{"formula": "dinickel trioxide (Ni2O3)", "sg": "R-3c", "xc": "LDA", "total magnetic moment per atom [μ_B/atom]": 0.00}
{"formula": "ordered Ta0.8Nb0.2C", "case": "thin (100)-oriented layer, slab thickness ca. 9 Å, Miller indices {211} in the underlying cubic lattice, Ti substitution at the outermost Ta positions", "xc": "PBE", "total magnetic moment per atom [μ_B/atom]": 0.05}
{"formula": "ThCo2As2", "case": "thin (100)-oriented layer, ~8 Å thick, indexed on the ordered crystal's axes, outermost Co replaced by Ni", "xc": "PBEsol", "total magnetic moment per atom [μ_B/atom]": 0.03}
{"formula": "manganese diboride (MnB2)", "sg": "P6/mmm", "case": "(11-20) surface, 6.0 Å thick", "xc": "PBE", "remark": "not the ground state", "total magnetic moment per atom [μ_B/atom]": 0.66}
{"formula": "iron palladium (FePd)", "sg": "R-3m", "case": "(10-10) surface, 3.9 Å thick", "xc": "PBE", "total magnetic moment per atom [μ_B/atom]": 1.73}
{"formula": "hcp nickel", "xc": "PBEsol", "remark": "doubtful", "total magnetic moment per atom [μ_B/atom]": 0.63, "observed": "Ni (Fm-3m): saturation moment per atom 0.606 μB (extrapolated to 0 K)"}
{"formula": "BeFeNi2", "sg": "P4/mmm", "xc": "PBE", "total magnetic moment per atom [μ_B/atom]": 0.81}
{"formula": "Fe2CoPd(110)", "sg": "P4/mmm", "case": "7.8 Å thick", "xc": "PBE", "total magnetic moment per atom [μ_B/atom]": 2.01}
{"formula": "NiFe", "case": "thin (110)-oriented layer, slab thickness ca. 9 Å, Miller indices {100} in the underlying cubic lattice, Ru substitution at the outermost Fe positions", "xc": "PBE", "total magnetic moment per atom [μ_B/atom]": 1.33}
{"formula": "IrCo2Ni", "case": "thin (100)-oriented layer, film thickness ca. 10 Å, Miller indices {100} in the underlying tetragonal lattice, Al substitution at the outermost Co positions", "xc": "RPBE", "total magnetic moment per atom [μ_B/atom]": 0.82}
{"formula": "Hf2VSe6", "sg": "C2/m", "xc": "PBE+D3(BJ)", "total magnetic moment per atom [μ_B/atom]": 0.13}
{"formula": "Fe2CoNi(110)", "sg": "P4/mmm", "case": "6.1 Å thick", "xc": "LDA", "total magnetic moment per atom [μ_B/atom]": 1.96}
{"formula": "VTiO4(100)", "sg": "Cmmm", "case": "9.8 Å thick", "xc": "PBE", "total magnetic moment per atom [μ_B/atom]": 0.17}
{"formula": "CoCuAl2", "sg": "P4/mmm", "xc": "PBE", "total magnetic moment per atom [μ_B/atom]": 0.11}
{"formula": "TiVNb2O8", "sg": "Immm", "xc": "HSE06", "total magnetic moment per atom [μ_B/atom]": 0.24}
{"formula": "CrCo2Al(110)", "sg": "Fm-3m", "case": "8.0 Å thick", "xc": "PBEsol", "remark": "doubtful", "total magnetic moment per atom [μ_B/atom]": 0.36}
{"formula": "spinel cobalt(II) chromite", "sg": "Fd-3m", "xc": "PBE", "remark": "not the ground state", "total magnetic moment per atom [μ_B/atom]": 1.28, "observed": "saturation moment per atom 0.0257 μB (spinel, 4 K)"}
{"formula": "Pd3Ni(001)", "sg": "C2/c", "case": "8.8 Å thick", "xc": "r2SCAN", "total magnetic moment per atom [μ_B/atom]": 0.52}
{"formula": "AuFeSe2(11-20)", "sg": "R3m", "case": "8.2 Å thick", "xc": "PBE", "remark": "doubtful: the cells may differ in a second way, such as a distortion that only some of them made, so their differences needn't come from the stated change", "total magnetic moment per atom [μ_B/atom]": 0.54}
{"formula": "La3VO6", "sg": "P-62m", "xc": "WC", "total magnetic moment per atom [μ_B/atom]": 0.20}
{"formula": "MoPO5", "sg": "P4/n", "xc": "r2SCAN", "total magnetic moment per atom [μ_B/atom]": 0.14}
{"formula": "CsCl-type iron rhodium(110)", "case": "12.8 Å thick", "xc": "PBE", "total magnetic moment per atom [μ_B/atom]": 2.15}
{"formula": "CoFe(100)", "sg": "Cmmm", "case": "5.6 Å thick", "xc": "PBEsol", "total magnetic moment per atom [μ_B/atom]": 2.34}
{"formula": "InTiF4(110)", "sg": "P-43m", "case": "7.3 Å thick", "xc": "PBE", "total magnetic moment per atom [μ_B/atom]": 0.17}
{"formula": "IrNiCu", "sg": "P3m1", "xc": "PBEsol", "total magnetic moment per atom [μ_B/atom]": 0.20}
{"formula": "Heusler Co2MnSi", "sg": "Fm-3m", "case": "(110) surface, 3.9 Å film", "xc": "LDA", "total magnetic moment per atom [μ_B/atom]": 1.15}
{"formula": "NiPS4", "sg": "C2/m", "case": "2D form, 1L", "xc": "rVV10", "total magnetic moment per atom [μ_B/atom]": 0.17}
{"formula": "ordered Hf0.5Zr0.5VS4", "sg": "C2/m", "xc": "PBE+D3(BJ)", "total magnetic moment per atom [μ_B/atom]": 0.17}
{"formula": "MnPBr", "sg": "Pca21", "xc": "PBE", "remark": "not the ground state", "total magnetic moment per atom [μ_B/atom]": 0.34}
{"formula": "CoPt", "case": "thin (001)-oriented layer, t_film ≈ 9 Å, surface ∥ parent {10-10}_hex, Si replacing the outermost Pt", "xc": "PBE", "total magnetic moment per atom [μ_B/atom]": 0.65}
{"formula": "FeCoNi(010)", "sg": "Imm2", "case": "3.5 Å thick", "xc": "PBEsol", "total magnetic moment per atom [μ_B/atom]": 1.82}
{"formula": "NbTiO4", "sg": "I-4m2", "xc": "revPBE", "total magnetic moment per atom [μ_B/atom]": 0.12}